Formula  System  Method  Remark  ¹⁷O C_Q [MHz]  η$_Q$
amorphous-phase InGaZnO$_4$  O atom (bonded to 3 In and 1 Zn at 1.89 to 2.27 Å), quenched sample no. 8, free of defects  r2SCAN  such values missed their lab check; a learned potential made the glass  2.16  0.49